MS-PBEl predicts that In3AlSb4 in Amm2 has a volume of 34.0 Å³/atom.
DFT (LDA) predicts that a Cd dopant on a Zn site (CdZn) in TiZnGa in P6_3/mmc, #194 (with 25% cadmium) (remark: doubtful: the average over energy may be far from the value at the Fermi level itself, and can even change the other way) has a density of states within about 0.4 eV of the Fermi level of 0.544 states/eV per atom.
DFT (PBEsol) predicts that a neutral vacant Pt site (VPt) (site 3 of 5) in MoCrPt14 in P4/mmm, #123 (32-site supercell) (remark: doubtful) has a net spin moment of the cell of 4.303 μB.
hybrid DFT (HSE06) predicts that a (110) film of Hf2RhZn (about 9 Å thick, with Ir for the outermost Rh) has a computed band gap of 0.00 eV.
DFT (r2SCAN) gives CaNi5Al7 in Imm2, #44 a lattice constant a of 4.966 Å, a lattice constant b of 8.594 Å and a lattice constant c of 8.431 Å.
DFT (r2SCAN) gives HgPbTe2 in P4/mmm, #123 a shear modulus (Hill average) of 15.75 GPa, a Young's modulus (Hill average) of 42.11 GPa, an energy of mixing from PbTe and HgTe in the Fm-3m structure of 49.30 meV/atom, a Poisson's ratio (Hill average) of 0.337, a longitudinal speed of sound in a polycrystal of 2.718 km/s and a transverse speed of sound in a polycrystal of 1.349 km/s.
WC gives the B2NP(110) surface in Pmc2_1, #26 (7.5 Å thick film) an ionization potential of 5.20 eV.
DFT (PBEsol) gives a (11-20) thin film of TiAuAl (thickness of about 11 Å, with substitution of the outermost Al by Ga) a mean distance to the nearest neighbour of 2.624 Å, a height between the outermost atoms of 9.044 Å and a distance from a replaced site to the nearest atom of the rest of the film of 2.635 Å.